First-principles data

Calculations on the (100) surface of SrAuGa [P213] with r²SCAN yield a work function Φ of 3.1 eV.